Computed values

According to r²SCAN+rVV10, the band of the symmetric N-C stretch of CH2 bonded to C and N (mixed with the Si-N stretch of N bonded to two C and Si; C-C stretch of CH3 bonded to C; one mode per cell) at the reacting site after the step O-H* + SiMe3(NEt2) → O-SiMe2(NEt2)* + CH4 on Q³ α-cristobalite SiO2(101) surface (4.9 SiOH nm⁻²) (1.6 nm² cell) (remark: the product may have lower forms) has a bond length averaged over the stretching bonds of 1.484 Å, a longitudinal Cartesian force constant between the bonded atoms of 16.0 eV/Å² and a fraction of the band's vibrational character from the assigned motion of 22 %.